Formula, Case, Theory, Remark, Result
GaCl3 adsorbed on bare α-Al2O3(0001), "coverage 0.73 per nm², intact", r²SCAN+rVV10, -, "distortion energy of the surface on adsorption 2.21 eV; distortion energy of the adsorbate, E_dist,ads 3.02 eV; interaction energy of adsorbate and substrate frozen in their adsorbed geometries -9.92 eV; nonlocal correlation contribution to the adsorption energy (dispersion) -0.47 eV; change in zero-point energy upon adsorption 0.05 eV; highest harmonic ν̃ of the adsorbate 394 cm^-1"
"EtNH2 adsorbed on Ru(0001), with a full layer of H in fcc hollows", molecularly adsorbed at 0.99 per nm², r²SCAN+rVV10, -, "distortion energy of the surface on adsorption 0.24 eV; distortion energy of the adsorbate, E_dist,ads 0.01 eV; interaction energy of adsorbate and substrate frozen in their adsorbed geometries -0.90 eV; nonlocal correlation contribution to the adsorption energy (dispersion) -0.31 eV"
SiH3Cl on fluorinated monoclinic HfO2(-111) with 18.3 F/nm², molecularly adsorbed at 0.76 per nm², r²SCAN+rVV10, "the surface is metastable, as it has a lower form", "distortion energy of the surface on adsorption 0.09 eV; distortion energy of the adsorbate, E_dist,ads 0.02 eV; interaction energy of adsorbate and substrate frozen in their adsorbed geometries -0.55 eV; nonlocal correlation contribution to the adsorption energy (dispersion) -0.26 eV; change in zero-point energy upon adsorption 0.03 eV; highest harmonic ν̃ of the adsorbate 2286 cm^-1"
"OH/Mo(110), clean surface", molecularly adsorbed at 0.89 per nm², r²SCAN+rVV10, -, "distortion energy of the surface on adsorption 0.13 eV; distortion energy of the adsorbate, E_dist,ads 0.01 eV; interaction energy of adsorbate and substrate frozen in their adsorbed geometries -4.64 eV; nonlocal correlation contribution to the adsorption energy (dispersion) -0.14 eV; change in zero-point energy upon adsorption 0.13 eV; highest harmonic ν̃ of the adsorbate 3770 cm^-1"
"hydroxylated rutile SnO2(110) with 4.7 terminal OH and 4.7 bridging OH per nm², with H2O2 adsorbed", molecularly adsorbed at 0.78 per nm², r²SCAN+rVV10, -, "distortion energy of the surface on adsorption 0.12 eV; distortion energy of the adsorbate, E_dist,ads 0.03 eV; interaction energy of adsorbate and substrate frozen in their adsorbed geometries -0.81 eV; nonlocal correlation contribution to the adsorption energy (dispersion) -0.15 eV; change in zero-point energy upon adsorption 0.07 eV; highest harmonic ν̃ of the adsorbate 3664 cm^-1"
"Si2Cl6/Si(111):H, with each top-layer Si bonded to a single H", molecularly adsorbed at 0.87 per nm², r²SCAN+rVV10, -, "distortion energy of the surface on adsorption 0.00 eV; distortion energy of the adsorbate, E_dist,ads 0.00 eV; interaction energy of adsorbate and substrate frozen in their adsorbed geometries -0.31 eV; nonlocal correlation contribution to the adsorption energy (dispersion) -0.28 eV"
AlMe2Cl adsorbed on bare monoclinic ZrO2(-111), molecularly adsorbed at 0.75 per nm², r²SCAN+rVV10, -, "distortion energy of the surface on adsorption 0.75 eV; distortion energy of the adsorbate, E_dist,ads 0.89 eV; interaction energy of adsorbate and substrate frozen in their adsorbed geometries -4.48 eV; nonlocal correlation contribution to the adsorption energy (dispersion) -0.41 eV"
CH3F adsorbate on the (101) surface of α-cristobalite SiO2 with a single silanol coverage of 4.9 per nm², molecularly adsorbed at 0.61 per nm², r²SCAN+rVV10, -, "distortion energy of the surface on adsorption 0.06 eV; distortion energy of the adsorbate, E_dist,ads 0.01 eV; interaction energy of adsorbate and substrate frozen in their adsorbed geometries -0.50 eV; nonlocal correlation contribution to the adsorption energy (dispersion) -0.12 eV; change in zero-point energy upon adsorption 0.04 eV; highest harmonic ν̃ of the adsorbate 3160 cm^-1"
"OH/Pd(111), clean surface", molecularly adsorbed at 0.95 per nm², r²SCAN+rVV10, -, "distortion energy of the surface on adsorption 0.16 eV; distortion energy of the adsorbate, E_dist,ads 0.01 eV; interaction energy of adsorbate and substrate frozen in their adsorbed geometries -2.81 eV; nonlocal correlation contribution to the adsorption energy (dispersion) -0.16 eV; change in zero-point energy upon adsorption 0.11 eV; highest harmonic ν̃ of the adsorbate 3786 cm^-1"
HfCl4 adsorbed on a free monolayer of WSe2, "coverage 0.66 per nm², intact", r²SCAN+rVV10, -, "distortion energy of the surface on adsorption 0.00 eV; distortion energy of the adsorbate, E_dist,ads 0.01 eV; interaction energy of adsorbate and substrate frozen in their adsorbed geometries -0.46 eV; nonlocal correlation contribution to the adsorption energy (dispersion) -0.35 eV; change in zero-point energy upon adsorption 0.01 eV; highest harmonic ν̃ of the adsorbate 396 cm^-1"
WF6 on a single free h-BN sheet, molecularly adsorbed at 0.74 per nm², r²SCAN+rVV10, -, "distortion energy of the surface on adsorption 0.00 eV; distortion energy of the adsorbate, E_dist,ads 0.00 eV; interaction energy of adsorbate and substrate frozen in their adsorbed geometries -0.28 eV; nonlocal correlation contribution to the adsorption energy (dispersion) -0.19 eV"
O3 adsorbed on bare amorphous InGaZnO4, "coverage 0.86 per nm², intact", r²SCAN+rVV10, "the gap nearly closes, so it's sensitive to the cell and method; one small patch, and a learned potential made the glass", "distortion energy of the surface on adsorption 0.49 eV; distortion energy of the adsorbate, E_dist,ads 0.16 eV; interaction energy of adsorbate and substrate frozen in their adsorbed geometries -1.67 eV; nonlocal correlation contribution to the adsorption energy (dispersion) -0.17 eV; change in zero-point energy upon adsorption 0.03 eV; highest harmonic ν̃ of the adsorbate 1033 cm^-1"
trifluoroacetylacetone (enol) adsorbed on bare Cu(111), molecularly adsorbed at 1.14 per nm², r²SCAN+rVV10, -, "distortion energy of the surface on adsorption 0.01 eV; distortion energy of the adsorbate, E_dist,ads 0.02 eV; interaction energy of adsorbate and substrate frozen in their adsorbed geometries -0.73 eV; nonlocal correlation contribution to the adsorption energy (dispersion) -0.52 eV"
adsorbed HfCl4 on a bare monoclinic WO3 (001) surface, molecularly adsorbed at 0.92 per nm², r²SCAN+rVV10, -, "distortion energy of the surface on adsorption 0.98 eV; distortion energy of the adsorbate, E_dist,ads 0.79 eV; interaction energy of adsorbate and substrate frozen in their adsorbed geometries -3.36 eV; nonlocal correlation contribution to the adsorption energy (dispersion) -0.60 eV; change in zero-point energy upon adsorption 0.03 eV; highest harmonic ν̃ of the adsorbate 384 cm^-1"
"hexafluoroacetylacetone (enol) adsorbed on Si0.5Ge0.5(100)-(2×1), with one Cl on each dimer atom", molecularly adsorbed at 0.82 per nm², r²SCAN+rVV10, one random arrangement of the alloy, "distortion energy of the surface on adsorption 0.00 eV; distortion energy of the adsorbate, E_dist,ads 0.00 eV; interaction energy of adsorbate and substrate frozen in their adsorbed geometries -0.42 eV; nonlocal correlation contribution to the adsorption energy (dispersion) -0.31 eV"
Hf(NEtMe)4 adsorbed on bare β-Ga2O3(010), molecularly adsorbed at 0.49 per nm², r²SCAN+rVV10, "partly dissociated, with a bond stretched by over 18%; the surface is metastable, as it has a lower form; a bond of the surface opens", "distortion energy of the surface on adsorption 2.85 eV; distortion energy of the adsorbate, E_dist,ads 4.78 eV; interaction energy of adsorbate and substrate frozen in their adsorbed geometries -12.90 eV; nonlocal correlation contribution to the adsorption energy (dispersion) -1.27 eV"
ZrCl4 on an initially clean (100) surface of MgO, molecularly adsorbed at 0.71 per nm², r²SCAN+rVV10, a bond of the surface opens, "distortion energy of the surface on adsorption 1.49 eV; distortion energy of the adsorbate, E_dist,ads 2.32 eV; interaction energy of adsorbate and substrate frozen in their adsorbed geometries -6.23 eV; nonlocal correlation contribution to the adsorption energy (dispersion) -0.48 eV; change in zero-point energy upon adsorption 0.03 eV; highest harmonic ν̃ of the adsorbate 669 cm^-1"
OH adsorbate on a fluorinated anatase TiO2(101) slab with 5.2 nm⁻² terminal F and 5.2 nm⁻² bridging F, molecularly adsorbed at 0.86 per nm², r²SCAN+rVV10, -, "distortion energy of the surface on adsorption 0.67 eV; distortion energy of the adsorbate, E_dist,ads 0.00 eV; interaction energy of adsorbate and substrate frozen in their adsorbed geometries -0.98 eV; nonlocal correlation contribution to the adsorption energy (dispersion) -0.13 eV; change in zero-point energy upon adsorption 0.12 eV; highest harmonic ν̃ of the adsorbate 3643 cm^-1"
"Ti(NMe2)4 adsorbed on 4H-SiC(0001), with one H on each top Si atom", "coverage 1.02 per nm², intact", r²SCAN+rVV10, -, "distortion energy of the surface on adsorption 0.00 eV; distortion energy of the adsorbate, E_dist,ads 0.03 eV; interaction energy of adsorbate and substrate frozen in their adsorbed geometries -0.53 eV; nonlocal correlation contribution to the adsorption energy (dispersion) -0.49 eV"
"iPrOH adsorbed on diamond(100)-(2×1), with one H on each dimer atom", molecularly adsorbed at 0.99 per nm², r²SCAN+rVV10, -, "distortion energy of the surface on adsorption 0.00 eV; distortion energy of the adsorbate, E_dist,ads 0.00 eV; interaction energy of adsorbate and substrate frozen in their adsorbed geometries -0.32 eV; nonlocal correlation contribution to the adsorption energy (dispersion) -0.22 eV"
"AlMe2Cl adsorbed on fluorinated bixbyite In2O3(111), with 3.4 bridging F per nm²", "coverage 0.56 per nm², intact", r²SCAN+rVV10, "at best metastable, as a reacted form is lower in r2SCAN+rVV10", "distortion energy of the surface on adsorption 0.40 eV; distortion energy of the adsorbate, E_dist,ads 0.76 eV; interaction energy of adsorbate and substrate frozen in their adsorbed geometries -3.61 eV; nonlocal correlation contribution to the adsorption energy (dispersion) -0.43 eV"
SiMe3Cl adsorbed on β-Si3N4(0001) with 6.0 F and 6.0 NH per nm², molecularly adsorbed at 0.67 per nm², r²SCAN+rVV10, -, "distortion energy of the surface on adsorption 0.02 eV; distortion energy of the adsorbate, E_dist,ads 0.01 eV; interaction energy of adsorbate and substrate frozen in their adsorbed geometries -0.49 eV; nonlocal correlation contribution to the adsorption energy (dispersion) -0.29 eV"
"AlMe3 adsorbed on GaN(0001), with three Cl for every four top Ga atoms", "coverage 0.95 per nm², intact", r²SCAN+rVV10, "the slab has an unscreened polarization field; at best metastable, as a reacted form is lower in r2SCAN+rVV10; a bond of the surface opens", "distortion energy of the surface on adsorption 1.97 eV; distortion energy of the adsorbate, E_dist,ads 2.46 eV; interaction energy of adsorbate and substrate frozen in their adsorbed geometries -5.37 eV; nonlocal correlation contribution to the adsorption energy (dispersion) -0.39 eV"
"atomic F adsorbed on TiN(111), with a full layer of O in the places of the next N", 1.08 adsorbates per nm², r²SCAN+rVV10, an idealized termination; a bond of the surface opens, distortion energy of the surface on adsorption 1.65 eV; interaction energy of adsorbate and substrate frozen in their adsorbed geometries -6.74 eV; nonlocal correlation contribution to the adsorption energy (dispersion) 0.05 eV; change in zero-point energy upon adsorption 0.06 eV; highest harmonic ν̃ of the adsorbate 768 cm^-1